DFT results

| Crystal | Case | Functional | Remark | log10 of the barrier-crossing rate in s⁻¹ per vacant site from the gas phase at 100 °C and 1 Torr | log10 of the barrier-crossing rate in s⁻¹ per vacant site from the gas phase at 200 °C and 1 Torr | log10 of the barrier-crossing rate in s⁻¹ per vacant site from the gas phase at 300 °C and 1 Torr | log10 of the barrier-crossing rate in s⁻¹ per vacant site from the gas phase at 400 °C and 1 Torr | log10(k/s⁻¹) from the adsorbed state at 100 °C | log10(k/s⁻¹) from the adsorbed state at 200 °C |
|---|---|---|---|---|---|---|---|---|---|
| OH-terminated α-cristobalite SiO2(101) with 4.9 OH nm⁻² as single silanols | reaction O-SiH(NMe2)2* + H2O → O-Si(NMe2)2(OH)* + H2 (co-reactant's ligand exchange; following O-H* + SiH(NMe2)3 → O-SiH(NMe2)2* + HNMe2; the grafted Si is bonded to one O of the surface), cell area 1.63 nm² | transition-state theory on RPBE//r2SCAN+rVV10 | r2SCAN+rVV10 missed its lab check on barriers; a higher saddle may lie on the way | -17.8 | -13.8 | -11.2 | -9.3 | -11.2 | -6.3 |